Compound  Symmetry  Case  Functional  Remark  Result
Ba2Pd4ZnAs3 (barium palladium zinc arsenide)  P-4m2  gold dopant on a palladium site (site 2 of 3), substituted fraction x = 1/16  optB88-vdW  doubtful: it includes the strain energy of another functional's geometry  substitutional energy 0.27 eV
intermetallic CaMgAu4In2  R-3m  -  PBEsol  without LO-TO splitting  highest optical phonon frequency at Γ 248 cm^-1
intermetallic Nb5GaSn2  C2/c  -  PBEsol  -  electronic density of states near the Fermi level (within about 0.4 eV) 0.623 states/eV per atom
CdSn5Se6  C2/m  (010) surface, 18.8 Å film  PBEsol  -  CBM depth below vacuum 4.24 eV
intermetallic Ti5ZnGa2  C2/m  -  r2SCAN  -  electronic density of states near the Fermi level (within about 0.4 eV) 0.908 states/eV per atom
AgAlSTe  I212121  I substituting for Te, 1 in 8  HSE06  doubtful: it includes the strain energy of another functional's geometry  substitutional energy 1.63 eV
Ti2NbMoSe8 (titanium niobium molybdenum selenide)  Cm  -  r2SCAN+rVV10  -  spin polarization around the Fermi energy 18.59 %
intermetallic Y2Fe3Al (10-10)  P6_3/mmc  slab thickness = 8.9 Å  vdW-DF2  -  total magnetic moment per atom 0.84 Bohr magnetons per atom